DFT results

| formula | space group | method | result |
|---|---|---|---|
| RhSc₇Cl₁₂ | R-3, No. 148 | DFT (r2SCAN) | 3d-projected local density of states at the Fermi level per eV per scandium atom 0.44; 4d-projected local density of states at the Fermi level per eV per rhodium atom 0.019; 3p-projected local density of states at the Fermi level per eV per chlorine atom 0.020 |
| TbNi2Sb2 | P4/nmm | DFT (r2SCAN) | 5d-projected local density of states at the Fermi level per eV per terbium atom 0.43; 3d-projected local density of states at the Fermi level per eV per nickel atom 0.43; 5s-projected local density of states at the Fermi level per eV per antimony atom 0.031; 5p-projected local density of states at the Fermi level per eV per antimony atom 0.24 |
| Zn₂CuPd₃ | P4/mmm, No. 123 | DFT (r2SCAN) | 4d-projected local density of states at the Fermi level per eV per palladium atom 0.15; 3d-projected local density of states at the Fermi level per eV per copper atom 0.11; 3d-projected local density of states at the Fermi level per eV per zinc atom 0.006 |
| Mn₃Ag₄Te₈ | R-3m, No. 166 | r2SCAN+rVV10 | 4d-projected local density of states at the Fermi level per eV per silver atom 0.14; 3d-projected local density of states at the Fermi level per eV per manganese atom 0.29; 5s-projected local density of states at the Fermi level per eV per tellurium atom 0.013; 5p-projected local density of states at the Fermi level per eV per tellurium atom 0.73 |
| Zn₃IrSr₃ | C2/m, No. 12 | DFT (r2SCAN) | 4d-projected local density of states at the Fermi level per eV per strontium atom 0.65; 5d-projected local density of states at the Fermi level per eV per iridium atom 0.44; 3d-projected local density of states at the Fermi level per eV per zinc atom 0.007 |
| GaRhRuMn | F-43m, No. 216 | DFT (r2SCAN) | 3d-projected local density of states at the Fermi level per eV per manganese atom 0.46; 4d-projected local density of states at the Fermi level per eV per ruthenium atom 0.85; 4d-projected local density of states at the Fermi level per eV per rhodium atom 0.47; 4s-projected local density of states at the Fermi level per eV per gallium atom 0.023; 4p-projected local density of states at the Fermi level per eV per gallium atom 0.10 |
| Mn5Si3-type Zr₅Si₃ | - | DFT (r2SCAN) | 4d-projected local density of states at the Fermi level per eV per zirconium atom 0.51; 3p-projected local density of states at the Fermi level per eV per silicon atom 0.067 |
| Sn₄Mg₆Ba | P-6m2, No. 187 | DFT (r2SCAN) | 5d-projected local density of states at the Fermi level per eV per barium atom 0.33; 5s-projected local density of states at the Fermi level per eV per tin atom 0.047; 5p-projected local density of states at the Fermi level per eV per tin atom 0.33 |